{"compound": "monoclinic GeLi2O4Zn", "space_group": "C2/m, No. 12", "system": "(010)-oriented surface, 5.8 Å slab", "method": "HSE06@PBE", "calculated smallest direct gap [eV]": 4.505}